Simulation summary

- TaPd2Cu (I4/mmm): PBEsol lowest optical phonon at the zone centre (negative if imaginary) 142.6 cm⁻¹, resistivity from phonons at 300 K (in the basal plane) 25.65 μΩ cm, resistivity from phonons at 300 K (along c) 40.50 μΩ cm, electron-phonon coupling constant λ 0.224, electrons' mean free path at 300 K 9.420 nm
- Cd4TeS3 (P-43m): PBEsol formation energy -0.5 eV/atom
- MgPd2Ga (P63/mmc): r²SCAN+D3(BJ)-ATM volume 16 Å³/atom
- HfZrAl (Pm): HSE06 density of states within about 0.4 eV of the Fermi level 0.470 states/eV per atom, highest zone-centre vibration of the computed cell 340.5 cm⁻¹
- Ca2ThS4 (Cmmm): r²SCAN+D3(BJ)-ATM volume 27 Å³/atom
- MgBr2 (magnesium bromide) (I-42d): LDA calculated smallest direct gap 3.890 eV [lab value: MgBr2 (P-3m1): band gap = 8.2 eV]
- NbRu3 (Pmm2): r2SCAN density of states within about 0.2 eV of the Fermi level 0.980 states/eV per atom, mean Fermi velocity 3.912 10⁵ m/s, Drude plasma energy (mean over directions) 6.021 eV, resistivity times mean free path, ρλ (mean over directions) 6.947 10⁻¹⁶ Ω m², energy relative to the P63/mmc structure 61.05 meV/atom
- Cs2POF5 (I4mm): PBEsol volume 19 Å³/atom
- ZrPt3B (Pm-3m): LDA formation energy -0.4 eV/atom
- Li3TlI4 (Cmmm): PBEsol volume 30 Å³/atom
- InAlZn2 (P4/mmm): PBEsol density of states within about 0.2 eV of the Fermi level 0.328 states/eV per atom, elastic constant C11 80.00 GPa, elastic constant C12 75.19 GPa, elastic constant C13 47.54 GPa, elastic constant C33 109.5 GPa, elastic constant C44 -1.11 GPa
- HfZrSe3Te (P3m1), -2.25% [1-100] uniaxial strain: r²SCAN+D3(BJ) density of states within about 0.2 eV of the Fermi level 0.155 states/eV per atom, energy relative to the unstrained cell 4.431 meV/atom, uniaxial stress, positive in tension -2.228 GPa
- Mg2Cd3O5 (I4/mmm): PBEsol formation energy -1.7 eV/atom
- Sn2SeS3 (R-3m), +2.4% biaxial strain in (0001), no Poisson relaxation: mBJ calculated band gap 1.5 eV
- NbTiSi (I4/mmm): mBEEF volume 16 Å³/atom
- CaCoS2O8 (C2/m): HSE06 magnetic moment 0.2 μB/atom
- Hf2SnSiO8 (Cmm2): r2SCAN volume 11 Å³/atom
- Ru2AlSn (P4/mmm): HSE06 calculated band gap 0.0 eV
- CaBO3 (P1): r2SCAN formation energy -2.6 eV/atom
- La2Zr2O7 (lanthanum zirconate) (C2/m), at the lattice parameters of Y2Zr2O7: r2SCAN mean distance to the nearest neighbour 2.015 Å, mean distance from the La site to its 6 nearest neighbours 2.346 Å
- SrCa5As3At3 (Cm), at a pressure of 6 GPa: PET-MAD-S 1.6+D3(BJ) (machine-learned potential) volume 28 Å³/atom
- beta-hafnium nitride bromide: DD-r²SCANH+SOC calculated band gap 3.3 eV
- WPtAu (P4/nmm): rev-vdW-DF2 (remark: doubtful: it includes the strain energy of another functional's geometry) formation energy -0.1 eV/atom
- Sc3VP4 (P3m1): HISS density of states within about 0.2 eV of the Fermi level 0.063 states/eV per atom
- K2LuGaO4 (P2/m), at the lattice parameters of K2LuInO4: PBEsol (remark: without LO-TO splitting) highest zone-center phonon 501 cm-1
- Cs2SrCdCl6 (Fm-3m): TASK (remark: doubtful) hole mass (harmonic mean over directions) 2.192 m_e
- PtPdCoNi (Imma): HSE06 calculated band gap 0.0 eV
- CsNO3 (cesium nitrate) (Pmmn): HSE06+BSE binding energy of the lowest direct exciton 4.106 eV
- Ag3AsSe4 (P-43m), biaxially strained by -0.8% in the (111) plane: r2SCAN volume 26 Å³/atom
- HfZrZnIn (P4mm): HSE03 (remark: without LO-TO splitting) highest zone-center phonon 188 cm-1
- PtTe5 (P2/m): HSE06 (remark: without LO-TO splitting) highest zone-center phonon 174 cm-1
- Ta2WNi (P4/mmm): r2SCAN volume 16 Å³/atom